Calculated properties

YFe2Ge2 (100) (I4/mmm), 7.9 Å film; optB88-vdW; net magnetization: 0.6 μB/atom
Ba3Zn2NiO6 (C2); rigid-ion Morse (force field); cell volume per atom: 17 Å^3/atom
Hg4ZnSe2Te3 (R3m), (11-20) surface, 8.9 Å film; MS1 (remark: doubtful: it includes the strain energy of another functional's geometry); surface energy per unit area: 0.1 J m-2
Ti2Pt3Cu3 (10-10) (R32), 8.1 Å film; DFT-r2SCAN; mean nearest-neighbour distance: 2.520 Å; extent of the slab's atomic coordinates along the surface normal: 6.621 Å; minimum atomic pair distance r_min: 2.467 Å
Ti4RhCo (P4/mmm), neutral Rh vacancy, 24-atom cell, from the pure elements; DFT (LDA) (remark: doubtful: it includes the strain energy of another functional's geometry); defect formation energy: 3.0 eV
M-fergusonite LuNbO4, Ru substitutional on Nb, 25% Ru; DFT-HSE06; a-axis lattice constant: 6.914 Å; unit cell dimension b: 10.86 Å; c lattice constant: 5.003 Å; average bond length at the dopant site (4 nearest neighbors): 1.849 Å; lattice volume change on a per-atom basis: -0.800 %
Cd3S2Te (Imm2); DFT-r2SCAN; formation enthalpy: -0.7 eV per atom
CaNi4Si6 (I-42m), Zn substitutional on Si (8-fold site), 1 in 18; DFT-HSE06; substitution energy: -0.3 eV